MgN2I2 (C2/m); r2SCAN+rVV10; average Bader volume of Mg: 6.5 Å3; average Bader volume of N: 19.7 Å3; average Bader volume of I: 48.9 Å3
triclinic SrAgHF6 (P-1); r2SCAN shifted to the HSE06 gap; refractive index at 34° from [001] at a wavelength of 589 nm: 1.43; n (λ = 589 nm, E at 44° to b): 1.73; n (λ = 589 nm, E at 50° to b): 1.78
tetragonal AuZr2HfN (P4/mmm); r2SCAN; volume-normalized absorption cross section of a small nanosphere in water (400–700 nm): 13 μm²/μm³; volume-normalized absorption cross section of a small nanosphere in water (700–1350 nm): 5.2 μm²/μm³
rhombohedral Pu2Br4F (R-3m); r2SCAN+U; spectral extent of optical hyperbolicity: 0.00 eV; average interband ε₂ between 800 and 2500 nm: 0.13